DFT results

Ni₆WV in Pmm2, wavelength: 633, thickness: 10
functional: r²SCAN
minimum principal-axis plasma energy ħω_p,min: 2.40 eV
intermediate-to-maximum principal plasma frequency ratio: 0.74
power reflection coefficient at 633 nm: 63 %
plasmonic FOM (−Re ε/Im ε) at 633 nm: 0.00
lightness index L*: 84
redness (a*): -1

Sc₅S₆ in C2/m
functional: r²SCAN
minimum principal-axis plasma energy ħω_p,min: 3.76 eV
intermediate-to-maximum principal plasma frequency ratio: 0.84
solar absorptance of a flat surface: 52 %
visible light transmittance of a film 10 nm thick: 88 %
plasmonic FOM (−Re ε/Im ε) at 633 nm: 0.02
power reflection coefficient at 633 nm: 19 %

AgZn5 in P-62m, wavelength: 1064, thickness: 10
functional: GGA-PBEsol
minimum principal-axis plasma energy ħω_p,min: 6.06 eV
intermediate-to-maximum principal plasma frequency ratio: 0.75
power reflection coefficient at 1064 nm: 75 %
plasmonic FOM (−Re ε/Im ε) at 1064 nm: 0.66
lightness index L*: 89
redness (a*): -1

sudburyite (palladium antimonide), wavelength: 633, thickness: 10
functional: GGA-PBEsol
minimum principal-axis plasma energy ħω_p,min: 6.62 eV
intermediate-to-maximum principal plasma frequency ratio: 1
power reflection coefficient at 633 nm: 72 %
plasmonic FOM (−Re ε/Im ε) at 633 nm: 1.00
lightness index L*: 86
redness (a*): -2

FeV₃ in Pm3̄n, wavelength: 633, thickness: 10
functional: GGA-PBEsol
minimum principal-axis plasma energy ħω_p,min: 4.29 eV
intermediate-to-maximum principal plasma frequency ratio: 1
power reflection coefficient at 633 nm: 71 %
plasmonic FOM (−Re ε/Im ε) at 633 nm: 0.29
lightness index L*: 87
redness (a*): -1

Cr₄CaC₄ in I4/m, wavelength: 555, thickness: 200
functional: GGA-PBEsol
minimum principal-axis plasma energy ħω_p,min: 2.04 eV
intermediate-to-maximum principal plasma frequency ratio: 0.76
power reflection coefficient at 555 nm: 48 %
plasmonic FOM (−Re ε/Im ε) at 555 nm: 0.00
lightness index L*: 74.4
redness (a*): -6

RbHf2Se6 in Immm, wavelength: 633, thickness: 10
functional: r²SCAN+rVV10
minimum principal-axis plasma energy ħω_p,min: 0.06 eV
intermediate-to-maximum principal plasma frequency ratio: 0.05
power reflection coefficient at 633 nm: 40 %
plasmonic FOM (−Re ε/Im ε) at 633 nm: 0.00
lightness index L*: 67
redness (a*): -1

CaY2O2 in I4/mmm, wavelength: 1550, thickness: 10
functional: GGA-PBEsol
minimum principal-axis plasma energy ħω_p,min: 1.16 eV
intermediate-to-maximum principal plasma frequency ratio: 1
width of the transparency window above the lowest plasmon: 0.00 eV
power reflection coefficient at 1550 nm: 76 %
plasmonic FOM (−Re ε/Im ε) at 1550 nm: 1.71
lightness index L*: 65